Computed values

Within GGA-PBEsol, tetragonal lead titanium oxide (P4mm, tetragonal) (+2.4% strain along the [100] axis, no transverse cell relaxation) is found to have a strain energy of 5.020 meV atom⁻¹ and a longitudinal stress in uniaxial tension (+) or compression (−) of 5.213 GPa. baddeleyite titania (+3% biaxial strain parallel to (100), zero out-of-plane strain) was studied in GGA-PBEsol, where its strain energy equals 19.98 meV atom⁻¹ and its average in-plane stress (tensile positive) equals 9.068 GPa.